Simulation summary

Task: estimate the r2SCAN result for aluminium (Al) in Fm-3m (tensile loading in the [100] direction, uniaxial stress state).
Answer: volume change (at 1% tensile strain) 0.4 %, volume change (at 2.5% tensile strain) 1.0 %, volume change (at 5% tensile strain) 2.2 %, volume change (at 7.5% tensile strain) 3.5 %, volume change (at 10% tensile strain) 4.9 % and volume change (at 12.5% tensile strain) 6.5 %

Q: What does r²SCAN+rVV10 give for a Cl atom (bonded to Mo; one of 2 alike) of intact adsorbed MoOCl4 on 0.25 ML O(hcp)/Ru(0001)-(2×2) (coverage = 0.99/nm2) (remark: at best metastable, as a reacted form is lower)?
A: The bond length Cl-Mo is 2.30 Å and the height above the adsorbate-free surface's top heavy atom is 2.6 Å.

Task: estimate the HSE06 result for the W_Sc defect in Al7 N8 Sc1 in Cm (chemically ordered alloy).
Answer: emission width at 300 K (electron capture at charge +2) 0.65 eV

Task: estimate the RPBE//rev-vdW-DF2 result for SiHCl adsorbed on Ni-terminated δ-Ni₂Si(100) (axes b < a < c) (remark: the same calculation in rev-vdW-DF2 missed its lab check).
Answer: formation energy (against SiH4(g), HCl(g) and H2(g)) -1.50 eV

Q: What does rev-vdW-DF2 give for the reaction SiOC(CH3)(CHC(CH3)(O))* → acac* + Si* on Si-terminated CoSi2(111) (acac: acetylacetonate)?
A: The O-Si distance in the transition state (breaking bond) is 2.43 Å, the magnitude of the transition state's imaginary frequency (rigid slab) is 80 cm-1, the net Bader charge on the adsorbate in the transition state is -0.48 e and the zero-point correction to the forward barrier is -0.04 eV.

Q: What does r²SCAN on r²SCAN+rVV10 geometries give for a Si atom (in C3H9Si; bonded to 3 C, and to O of the surface) of reacted SiMe3Cl (split into C3H9Si (on O) and Cl (on Ti)) on clean anatase-TiO₂(101) slab (coverage = 0.86/nm2) (remark: other products may be lower)?
A: The Bader charge of Si (ground state) is 2.89 e, the Bader charge of Si (with the core hole, counting its charge) is 2.18 e and the adsorbate's gain of Bader electrons with the core hole (which overstates the charge transfer) is 0.24.

Q: What does PBEsol give for Pd on Al's site in B2 RuAl in Pm-3m (remark: not checked against measurements)?
A: The change in formation energy at a hydrostatic volume change of -1.5% is 51 meV, the change in formation energy at a hydrostatic volume change of +1.5% is -46 meV, the change in formation energy at -2% biaxial strain in the (001) plane is 56 meV, the change in formation energy at +2% biaxial strain in the (001) plane is -77 meV, the change in formation energy at -1% strain under uniaxial stress along [100] is 10 meV and the change in formation energy at +1% strain under uniaxial stress along [100] is -13 meV.

Q: What does PBEsol give for monoclinic (P21/c) ZrO2 with Fe on 6.25% of the cation sites and compensating vacancies on 1.56% of the O sites (stress-free, one quasi-random Zr30Fe2O63 cell) (remark: not checked against measurements)?
A: The shortest edge of the pseudocubic cell is 5.128 Å, the middle edge of the pseudocubic cell is 5.185 Å and the longest edge of the pseudocubic cell is 5.297 Å.